When Y6MnGe2S14 (space group P3) is calculated with r2SCAN meta-GGA, the mean atomic volume is 21.2 Å^3/atom.
We ran r2SCAN+U on a statistically disordered mixed crystal of BaMo0.25Zr0.75O3 (space group Pm-3m) and found that its mean nearest-neighbour Mo–O distance is 2.06 Å and its mean nearest-neighbour Zr–O distance is 2.10 Å.
We ran HSE06 hybrid DFT on the (0001) facet of CsSb(PO4)2 (space group P-3) (terminated by a half-occupied layer of Cs, with O beneath, from the bulk band edges) and found that its IP is 6.65 eV.
We ran r2SCAN meta-GGA on the (100) surface of CoCr2Se4 (space group C2/m) (ending in half a plane of Co over Se) and found that its Co surface-atom displacement along the outward normal, referenced to the slab center is -0.46 Å.
We ran r2SCAN meta-GGA on the (10-10) facet of CaLa5In3 (space group P-62m) (La2In-terminated, with CaLaIn beneath) and found that its In surface-atom displacement along the outward normal, referenced to the slab center is -0.13 Å.
When the (001) surface of NbPt2 (space group Immm) (ending in Pt over Nb) is calculated with r2SCAN meta-GGA, the Pt surface-atom displacement along the outward normal, referenced to the slab center is -0.05 Å.
When a Li substitutional on Mg in Mg2TeSe (space group Cm) (site 2a: 0.75 0 0.21) is calculated with r2SCAN+rVV10 with HSE06 band edges (remark: further charges may be stable), the no. of unpaired electrons for defect charge 0 is 1 and the no. of unpaired electrons for defect charge -1 is 0.00.
We ran r2SCAN+rVV10 on TaPdTe2 (space group P21/c) and found that its repeat distance per layer in the bulk is 7.40 Å and its d_min (interlayer, atom to atom) is 3.90 Å.
We ran r2SCAN with HSE06 band edges on a Cl substitutional on O in rock-salt strontium oxide (space group Fm-3m) (growth conditions most conducive to defect formation) and found that its defect formation enthalpy with the Fermi energy at midgap is -0.11 eV.
We ran r2SCAN+rVV10 with HSE06 band edges on the Si self-interstitial in SiSe2 (silicon diselenide) (space group P21/c) and found that its 300 K emission peak width (FWHM) for capture of a CBM electron by the +1 charge state is 0.34 eV.
When Te vacancy in LaGaTe2 (space group P21/m) (site 2e at 0.72 0.25 0.93, in the growth that favours it most) is calculated with r2SCAN+rVV10 with HSE06 band edges, the defect formation enthalpy with the Fermi energy at midgap is 2.33 eV.
When a Mg substitutional on Ga in ZnGa2O4 (zinc gallate) (space group Imma) (site 4a: 0 0 0) is calculated with r2SCAN with HSE06 band edges (remark: further charges may be stable), the (−1/0) level relative to the valence band maximum is 0.76 eV and the (−1/0) level's depth below the conduction band minimum is 2.60 eV.
When an As substitutional on Ge in Ge(SO3)2 (space group P21/c) is calculated with r2SCAN with HSE06 band edges, the ZPL energy for hole capture by the -1 charge state is 2.68 eV, the Franck–Condon shift for hole capture at charge -1 is 1.13 eV, the average phonon energy for hole capture in charge state -1 is 71 meV, the S (Huang–Rhys, lower bound) for h⁺ capture at q = -1 is 15.8, the classical hole capture barrier (q = -1) is 0.53 eV and the E_em (radiative h⁺ capture, initial charge -1) is 1.55 eV.
When the (11-1) facet of Ba3Er2Cu2PtO10 (space group C2/m) (O-terminated, with BaCu beneath) is calculated with r2SCAN meta-GGA (remark: 4f levels left out), the E_CBM − E_SS (lowest unoccupied surface state) is 0.83 eV and the mean in-plane tensile surface stress is 1.1 N/m.
When a N substitutional on S in RuPS (space group P21/c) is calculated with r2SCAN with HSE06 band edges, the no. of unpaired electrons for defect charge +1 is 0.00, the no. of unpaired electrons for defect charge 0 is 1 and the no. of unpaired electrons for defect charge -1 is 0.00.
We ran r2SCAN+rVV10 on NaTlSn2F6 (space group R3) and found that its repeat distance per layer in the bulk is 5.75 Å and its d_min (interlayer, atom to atom) is 3.18 Å.
We ran r2SCAN meta-GGA on a statistically disordered mixed crystal of Mn0.25Sc0.75Pd (space group Pm-3m) and found that its ΔH_mix is 19.2 meV per atom, its interaction parameter of mixing Ω_mix is 0.205 eV per shared site, its mass per unit volume is 7.45 g/cc and its volume in excess of the Vegard's law prediction is 0.3 %.
We ran r2SCAN with HSE06 band edges on a vacancy on the Cu sublattice in Cu2In2SeS3 (space group C2) (growth conditions most conducive to defect formation) and found that its energy of formation for net charge 0 with the electron chemical potential at the VBM is 0.78 eV and its energy of formation for net charge -1 with the electron chemical potential at the VBM is 0.83 eV.
When a C substitutional on P in LaSi2P6 (space group Cmc21) (site 4a: 0 0.16 0.72) is calculated with HSE06 hybrid DFT, the (−1/0) level relative to the valence band maximum is 0.39 eV and the (−1/0) level's depth below the conduction band minimum is 1.07 eV.
We ran r2SCAN meta-GGA on the (100) facet of SbO(SO4) (space group P-1) (O-terminated, with S, O, 2 O and O beneath) and found that its E_CBM − E_SS (lowest unoccupied surface state) is 0.14 eV and its mean in-plane tensile surface stress is 1.3 N/m.
When a N substitutional on O in BaCaO2 (space group Pnma) (Wyckoff 4c, x = 0.22, y = 0.25, z = 0.48) is calculated with r2SCAN with HSE06 band edges, the ZPL energy for hole capture by the -1 charge state is 2.14 eV, the Franck–Condon shift for hole capture at charge -1 is 0.72 eV, the average phonon energy for hole capture in charge state -1 is 46 meV, the S (Huang–Rhys, lower bound) for h⁺ capture at q = -1 is 15.4, the classical hole capture barrier (q = -1) is 0.71 eV and the E_em (radiative h⁺ capture, initial charge -1) is 1.42 eV.
We ran r2SCAN with HSE06 band edges on an Al antisite on the C site in rhombohedral aluminum carbide (Wyckoff site 3a, (x, y, z) = (0, 0, 0), atomic chemical potentials minimizing the defect formation energy) (remark: further charges may be stable) and found that its defect formation enthalpy with the Fermi energy at midgap is 4.14 eV.
We ran HSE06 hybrid DFT on an Ag substitutional on Zr in monoclinic zirconium dioxide (space group P21/c) and found that its (−3/−2) level relative to the valence band maximum is 2.83 eV and its (−3/−2) level's depth below the conduction band minimum is 2.43 eV.
When the (001) facet of CH3CoNa3O7P2 (space group P21/m) (terminated by 2 Na, with O beneath) is calculated with r2SCAN+rVV10, the mean in-plane tensile surface stress is 0.4 N/m.